tetragonal Pt<sub>5</sub>Cu (P4/mmm), (110)-oriented surface, 7.8 Å film / vdW-DF3-opt2 (remark: doubtful: it includes the strain energy of another functional's geometry) / γ<sub>surf</sub> 2.2 J/m²
tetragonal AuAg<sub>5</sub> (P4/mmm), (110)-oriented surface, 8.1 Å film / PBEsol / γ<sub>surf</sub> 1.2 J/m²
rhombohedral SrLaAsS (R3m), (11-20)-oriented surface, 4.3 Å film / SCAN (remark: doubtful: it includes the strain energy of another functional's geometry) / γ<sub>surf</sub> 0.8 J/m²
orthorhombic Ti<sub>3</sub>Rh (Cmcm), (001)-oriented surface, 8.8 Å film / rev-vdW-DF2 (remark: doubtful: it includes the strain energy of another functional's geometry) / γ<sub>surf</sub> 2.2 J/m²
tetragonal AuIn<sub>8</sub> (I4/mmm), (101)-oriented surface, 8.2 Å film / HISS (remark: doubtful: it includes the strain energy of another functional's geometry) / γ<sub>surf</sub> 0.4 J/m²
monoclinic CuI<sub>2</sub>Br (P2<sub>1</sub>/m), (010)-oriented surface, 11.9 Å film / r2SCAN+D3(BJ)-ATM / γ<sub>surf</sub> 0.4 J/m²
orthorhombic TiGe (Cmcm), (001)-oriented surface, 5.5 Å film / HSE06 (remark: doubtful: it includes the strain energy of another functional's geometry) / γ<sub>surf</sub> 1.5 J/m²
tetragonal NiZnAs (P4/nmm), (001)-oriented surface, 16.6 Å film / SevenNet-l3i5 (machine-learned potential) / γ<sub>surf</sub> 0.5 J/m²
tetragonal ZrAlMoN<sub>3</sub> (I4mm), (110)-oriented surface, 6.5 Å film / LDA / γ<sub>surf</sub> 1.6 J/m²
CuInSTe (Cc), (010) surface, 8.2 Å film / WC (remark: doubtful: it includes the strain energy of another functional's geometry) / γ<sub>surf</sub> 0.4 J/m²
orthorhombic ScMo<sub>5</sub> (Cmmm), (100)-oriented surface, 11.1 Å film / r2SCAN+SOC / γ<sub>surf</sub> 2.5 J/m²
V7Sn (I4/mmm), (100) surface, 8.5 Å film / MACE-MPA-0 (machine-learned potential) / γ<sub>surf</sub> 2.1 J/m²
Ag2Zn2Sn (P4/mbm), (100) surface, 11.8 Å film / PET-OMAD-S (machine-learned potential) / γ<sub>surf</sub> 0.7 J/m²
tetragonal Zr<sub>2</sub>N<sub>2</sub>O (I4/mmm), (101)-oriented surface, 7.5 Å film / LDA (remark: doubtful: it includes the strain energy of another functional's geometry) / γ<sub>surf</sub> 1.2 J/m²
CsK2CdF5 (Immm), (100) surface, 8.7 Å film / r2SCAN+SOC (remark: doubtful: it includes the strain energy of another functional's geometry) / γ<sub>surf</sub> 0.3 J/m²
rhombohedral Sc<sub>4</sub>RhAu<sub>2</sub>Ag (R-3m), (10-10)-oriented surface, 6.8 Å film / PBEsol / γ<sub>surf</sub> 1.5 J/m²
CaYS2 (P63/mmc), (11-20) surface, 9.7 Å film / LDA (remark: doubtful: it includes the strain energy of another functional's geometry) / γ<sub>surf</sub> 1.2 J/m²
tetragonal Ag<sub>2</sub>CuAl (P4mm), (110)-oriented surface, 8.5 Å film / PBEsol / γ<sub>surf</sub> 1.2 J/m²
RbMgAgTe2 (I-4m2), (100) surface, 11.2 Å film / r2SCAN+SOC (remark: doubtful: it includes the strain energy of another functional's geometry) / γ<sub>surf</sub> 0.4 J/m²
cubic MgZrPtPd (F-43m), (110)-oriented surface, 13.7 Å film / PBEsol / γ<sub>surf</sub> 1.5 J/m²
hexagonal MgNi (P6<sub>3</sub>/mmc), (10-10)-oriented surface, 12.9 Å film / HSE06 (remark: doubtful: it includes the strain energy of another functional's geometry) / γ<sub>surf</sub> 1.4 J/m²
tetragonal Sc<sub>3</sub>Pd<sub>2</sub> (P4/mbm), (100)-oriented surface, 3.6 Å film / PET-MAD-S 1.6 (machine-learned potential) / γ<sub>surf</sub> 1.5 J/m²
trigonal PtAg (P-3m1), (0001)-oriented surface, 9.5 Å film / r2SCAN / γ<sub>surf</sub> 1.1 J/m²
tetragonal PtB (I4/mmm), (100)-oriented surface, 7.6 Å film / r2SCAN+D3(BJ)-ATM+SOC / γ<sub>surf</sub> 2.4 J/m²
tetragonal Hf<sub>5</sub>N<sub>4</sub> (I4/m), (100)-oriented surface, 7.1 Å film / HSE06 (remark: doubtful: it includes the strain energy of another functional's geometry) / γ<sub>surf</sub> 2.2 J/m²
MgS (P63mc), (10-10) surface, 3.5 Å film / PBEsol / γ<sub>surf</sub> 0.8 J/m²
orthorhombic Au<sub>2</sub>Al (Pnma), (100)-oriented surface, 13.6 Å film / HSE06 (remark: doubtful: it includes the strain energy of another functional's geometry) / γ<sub>surf</sub> 1.2 J/m²
In3GaP4 (I-42m), (100) surface, 8.7 Å film / PBEsol / γ<sub>surf</sub> 1.0 J/m²
orthorhombic BaZnCl<sub>4</sub> (Pbcn), (001)-oriented surface, 10.2 Å film / HSE12 (remark: doubtful: it includes the strain energy of another functional's geometry) / γ<sub>surf</sub> 0.2 J/m²
TaMo6 (I4/mmm), (100) surface, 7.9 Å film / HSE06 (remark: doubtful: it includes the strain energy of another functional's geometry) / γ<sub>surf</sub> 3.8 J/m²
hexagonal PdZn<sub>5</sub> (P-62m), (10-10)-oriented surface, 4.1 Å film / HSE06 (remark: doubtful: it includes the strain energy of another functional's geometry) / γ<sub>surf</sub> 1.1 J/m²
rhombohedral Ta<sub>5</sub>Ni<sub>8</sub> (R-3m), (10-11)-oriented surface, 12.2 Å film / r2SCAN / γ<sub>surf</sub> 2.7 J/m²